Computed values

## KPtF$_{6}$ in R$\bar{3}$m, (11$\bar{2}$0) surface, film thickness 7.6 Å
r2SCAN results
calculated band-gap energy: 0.00 eV

## AgBr, (110) slab, around 14 angstroms thick, outermost silver swapped out for cesium
HSEsol results
calculated band-gap energy: 0.00 eV

## Ru3Rh in Imm2, (100) surface, 4.0 Å film
HSEsol results
calculated band-gap energy: 0.00 eV

## V5W4Cr in P4/mmm, (110) surface, 4.3 Å film
HSE12s results
calculated band-gap energy: 0.00 eV